atomic carbon incorporated interstitially just below the Al-terminated (100) facet of NiAl, C: 1.5 at./nm², strongest-binding site 2.15–4.3 Å deep by r2SCAN+rVV10 on rescaled rev-vdW-DF2 geometries (remark: the same calculation in rev-vdW-DF2 missed its lab check on pure metals; the clean slab may be magnetic) => energy of absorption of carbon with respect to gaseous CH₄ minus 2 H₂ (negative when exothermic) 4.28 eV